First-principles data

Task: estimate the revPBE result for VW (space group Cmmm) (+1% biaxial strain in the (001) plane).
Answer: density of states at the Fermi level 0.988 states/eV per atom, mean Fermi velocity 4.586 10⁵ m/s, energy relative to the unstrained cell 3.170 meV/atom and mean in-plane stress, positive in tension 3.489 GPa